Calculated properties

formula; method; remark; result
Nb/Cu(100), single adatom at a close-packed step; PBEsol; "the same calculation in r2SCAN+rVV10 missed its lab check on barriers; the adatom is metastable, as it's lower once it enters or rearranges the surface; functionals disagree on its spin"; "E_a for hopping on the upper terrace 0.661 eV; energy barrier for hops parallel to the step, at its lower edge 0.364 eV; energy barrier for an adatom at the upper step edge to hop down to the lower terrace 1.360 eV; E_ES (hopping), descent saddle relative to terrace saddle 0.844 eV; push-out barrier for step descent, from the upper edge 0.293 eV; Ehrlich–Schwoebel barrier for exchange (step-descent saddle energy minus terrace saddle energy) -0.223 eV"
isolated Nb adatom at the B-type step (triangular microfacet) on Ir(111); r2SCAN+rVV10; "this method missed its lab check on barriers; the program warned about an electronic state"; "E_a for hopping on the upper terrace 0.491 eV; energy barrier for an adatom at the upper step edge to hop down to the lower terrace 0.857 eV; push-out barrier for step descent, from the upper edge 0.447 eV"
isolated Fe adatom at the B-type step (triangular microfacet) on Rh(111); r2SCAN+rVV10; "this method missed its lab check on barriers; the slab's magnetism may be an artefact"; "E_a for hopping on the upper terrace 0.209 eV; energy barrier for hops parallel to the step, at its lower edge 0.452 eV; energy barrier for an adatom at the upper step edge to hop down to the lower terrace 0.742 eV; E_ES (hopping), descent saddle relative to terrace saddle 0.614 eV; push-out barrier for step descent, from the upper edge 0.367 eV; Ehrlich–Schwoebel barrier for exchange (step-descent saddle energy minus terrace saddle energy) 0.239 eV"
isolated Nb adatom at the B-type step (triangular microfacet) on Pt(111); RPBE; "the same calculation in r2SCAN+rVV10 missed its lab check on barriers; the adatom is metastable, as it's lower once it enters or rearranges the surface"; E_a for hopping on the upper terrace 0.189 eV
a single Au adatom at a B step (with a triangular microfacet) of Ag(111); RPBE; the same calculation in r2SCAN+rVV10 missed its lab check on barriers; "E_a for hopping on the upper terrace 0.078 eV; energy barrier for hops parallel to the step, at its lower edge 0.315 eV; energy barrier for an adatom at the upper step edge to hop down to the lower terrace 0.263 eV; E_ES (hopping), descent saddle relative to terrace saddle 0.099 eV; push-out barrier for step descent, from the upper edge 0.182 eV; Ehrlich–Schwoebel barrier for exchange (step-descent saddle energy minus terrace saddle energy) 0.019 eV"
single Zr adatom at an A step (with a square microfacet) of Al(111); r2SCAN+rVV10; "this method missed its lab check on barriers; the adatom is metastable, as it's lower once it enters or rearranges the surface"; "E_a for hopping on the upper terrace 0.146 eV; energy barrier for hops parallel to the step, at its lower edge 0.304 eV; energy barrier for an adatom at the upper step edge to hop down to the lower terrace 1.323 eV; E_ES (hopping), descent saddle relative to terrace saddle 1.177 eV; push-out barrier for step descent, from the upper edge 0.199 eV; Ehrlich–Schwoebel barrier for exchange (step-descent saddle energy minus terrace saddle energy) 0.053 eV"
a single Sn adatom at a close-packed step of Ta(110); RPBE; the same calculation in r2SCAN+rVV10 missed its lab check on barriers; "E_a for hopping on the upper terrace 0.210 eV; energy barrier for hops parallel to the step, at its lower edge 0.330 eV; energy barrier for an adatom at the upper step edge to hop down to the lower terrace 0.774 eV; E_ES (hopping), descent saddle relative to terrace saddle 0.488 eV; push-out barrier for step descent, from the upper edge 0.679 eV; Ehrlich–Schwoebel barrier for exchange (step-descent saddle energy minus terrace saddle energy) 0.392 eV"